1. HfZr5Al3N3 (Cm): GGA-PBEsol enthalpy of formation -1.18 eV atom⁻¹
2. AgCuTl2S4 (I-4): GGA-PBEsol enthalpy of formation -0.21 eV atom⁻¹
3. CaZn2Al2 (P4/mmm): LDA enthalpy of formation -0.31 eV atom⁻¹
4. CsMgRhCl6 (P312): LDA (remark: doubtful: it includes the strain energy of another functional's geometry) enthalpy of formation -1.56 eV atom⁻¹
5. CsRbAg2Te2 (P-3m1): r²SCAN enthalpy of formation -0.78 eV atom⁻¹
6. ScYN2 (Cmmm): r²SCAN enthalpy of formation -2.05 eV atom⁻¹
7. Ag2LiInBr2Cl4 (P1): r²SCAN enthalpy of formation -1.16 eV atom⁻¹
8. BiInO3 (R3c): GGA-PBEsol enthalpy of formation -1.43 eV atom⁻¹
9. TaW3Mo2 (Cmm2): LDA (remark: doubtful: it includes the strain energy of another functional's geometry) enthalpy of formation -0.03 eV atom⁻¹
10. CoGe2 (Fm-3m): SCAN enthalpy of formation -0.15 eV atom⁻¹
11. Zr8Sn3Ge (P422): LDA (remark: doubtful: it includes the strain energy of another functional's geometry) enthalpy of formation -0.55 eV atom⁻¹
12. ThCdNAs (R-3m): HSE enthalpy of formation -1.15 eV atom⁻¹
13. YHfInGa (F-43m): SOGGA enthalpy of formation -0.32 eV atom⁻¹
14. MgScNO (Pmma): r²SCAN enthalpy of formation -2.42 eV atom⁻¹
15. ZrCuSiAs-type LaZnAsO (P4/nmm): LAK (remark: doubtful: it includes the strain energy of another functional's geometry) enthalpy of formation -2.10 eV atom⁻¹
16. Cu2HgPbSe2Te2 (Fmm2): LDA enthalpy of formation -0.12 eV atom⁻¹
17. LuInC3N6 (R3c): rev-vdW-DF2 enthalpy of formation -0.45 eV atom⁻¹
18. KIrS2 (R-3m): LDA enthalpy of formation -0.56 eV atom⁻¹
19. TaVW2 (Imm2): GGA-PBEsol enthalpy of formation -0.06 eV atom⁻¹
20. Lu2C3N6 (C2/m): optB88-vdW enthalpy of formation -0.97 eV atom⁻¹
21. ScAgCuCd (F-43m): vdW-DF-cx (remark: doubtful: it includes the strain energy of another functional's geometry) enthalpy of formation -0.23 eV atom⁻¹
22. Hf2Au3Li (P4mm): GGA-PBEsol enthalpy of formation -0.44 eV atom⁻¹
23. Ti2ZnAl3 (Cmmm): r²SCAN enthalpy of formation -0.44 eV atom⁻¹
24. CaIn2O4 (P21/m): GGA-PBEsol enthalpy of formation -1.97 eV atom⁻¹